Calculated properties

r2SCAN+rVV10 gives orthorhombic TiGe2 (001) on orthorhombic FeP2 (001), coincidence cell 3 (remark: this method failed a lab check: work of separation) an ideal work of separation (W_sep) of 2.96 J/m². r2SCAN+rVV10 gives face-centered cubic Au (110) on Nowotny–Juza LiZnN (110) (remark: this method failed a lab check: work of separation) an ideal work of separation (W_sep) of 1.65 J/m². r2SCAN+rVV10 predicts that cubic SrN2O6 (100) on tetragonal Ga2AsP (001) [zincblende (100)] has an ideal work of separation (W_sep) of 0.336 J/m², a closest atomic contact across the interface of 2.24 Å and an interface dipole Δ of 0.111 eV. r2SCAN+rVV10 gives face-centered cubic Pt (111) on tetragonal CaO2 (001) a closest atomic contact across the interface of 2.78 Å and an interface dipole Δ of 1.01 eV. r2SCAN+rVV10 predicts that Be3Co (I4/mmm) has a total magnetic moment per atom of 0.2 μB per atom. r2SCAN+rVV10 with HSE06 band edges predicts that rhombohedral Bi2Te2Se (0001) on cubic Xe (111) has a valence band offset Ev(Bi2Te2Se) − Ev(Xe) of 2.69 eV and a conduction band offset Ec(Bi2Te2Se) − Ec(Xe) of -3.98 eV. r2SCAN+rVV10 with HSE06 band edges predicts that olivine-type BeAl2O4 (101) on hexagonal MoSe2 (0001) has a valence band offset Ev(BeAl2O4) − Ev(MoSe2) of -2.53 eV and a conduction band offset Ec(BeAl2O4) − Ec(MoSe2) of 4.47 eV. r2SCAN+rVV10 with HSE06 band edges predicts that an Au (111)/Na2O (111) stack has an Ec − EF at the interface of 2.58 eV. r2SCAN+rVV10 predicts that bct In (110) on tetragonal Zr3Si (100) has an ideal work of separation (W_sep) of 2.66 J/m², a closest atomic contact across the interface of 2.71 Å and a contact potential difference Φ(In) − Φ(Zr3Si) of 0.697 eV. r2SCAN+rVV10 gives Fm-3m Ag(111) on I41/a SrMoO4(101), fit 3 (remark: this method failed a lab check: work of separation) an ideal work of separation (W_sep) of 0.524 J/m². r2SCAN with HSE06 band edges predicts that the In3Sn/Al2O3 interface (remark: a learned potential made the glass; doubtful) has an EF − Ev at the interface of 4.42 eV. r2SCAN+rVV10 predicts that P63/mmc NiAs(10-10) on Pnma YAlO3(110), fit 2 (remark: this method failed a lab check: work of separation) has an ideal work of separation (W_sep) of 0.625 J/m².